Compound & Case & Method & Highest harmonic vibrational frequency [cm⁻¹] \\
\hline
aqueous-phase [Y(C$_2$H$_6$O$_7$P$_2$)(H$_2$O)$_7$]+ & capped square antiprismatic, singlet, ligand bound by 2 phosphoryl O, protonated at alcohol O and phosphoryl O ×2; ligand, in any protonation state: 1-hydroxyethane-1,1-diphosphonate & B3LYP-D4/C-PCM with no outer waters & 3844 \\